DFT results

At the r2SCAN level, GaInO₆Zn₃ (R3m, rhombohedral) shows a net moment of 0.0 μB per atom.

At the HSE06 level, Ag₄Al₂BeO₁₂Si₃ (P-42c, tetragonal) shows an energy of formation of -2.2 eV per atom.

According to r²SCAN+rVV10, SeSn₂Te (Pmc2₁, orthorhombic) has a volume of 30 Å³ per atom.

At the r2SCAN level, the (1 0 2) Be₃Te₄Zn surface (I-42m, tetragonal) shows a surface energy of 0.4 J/m².

At the HSE06 level, Ba4Ge2Te3 (F-43m) shows a calculated least direct gap of 0.49 eV and a calculated band gap with spin-orbit coupling of 0.18 eV.

At the PBEsol level, CsIn₄Ti₄W₆ (P4/mmm, tetragonal) shows a net moment of 0.0 μB per atom.

At the r2SCAN level, the (1 1 0) NiRh₂Ti surface (Cmcm, orthorhombic) shows a work function of 4.8 eV.

According to r2SCAN, CoFe₃Si₄ (R3, rhombohedral) has a largest atomic moment of 1.14 μB, a magnetisation of 0.43 T, a size of the spin polarisation at Fermi level of 71 % and a lead of parallel spins over the best other order of 29 meV per magnetic atom.

At the r2SCAN level, C₂TlZr₄ (P6₃/mmc, hexagonal) shows a net moment of 0.0 μB per atom.

At the r²SCAN+rVV10 level, the (0 0 1) Ga₄In₂S₅Se surface (Cc, monoclinic) shows a surface energy of 0.1 J/m².

According to r²SCAN+rVV10, InN₁₂Si₆Ta₃ (P-62m, hexagonal) has a shear modulus of 53 GPa and a Young's modulus of 139 GPa.

According to HSE06, AsGdGe₃₉S₇Se₃₂ (P1, triclinic) has a calculated band gap of 1.5 eV.

According to r2SCAN, the (0001) Ca₄Li₄S₅Si₂ surface (P-3m1, trigonal) has a surface energy of 0.4 J/m².

At the r2SCAN level, Al₅MoZn₂ (P3, trigonal) shows a bulk modulus of 119 GPa.

According to r2SCAN, the (1 5 1) B₂Ni₇Sc₃ surface (Cmmm, orthorhombic) (without spin polarization) has a surface energy of 1.9 J/m².

According to r²SCAN+rVV10, Al₆As₄S₂Se₂Zn (I-4m2, tetragonal) has a net moment of 0.0 μB per atom.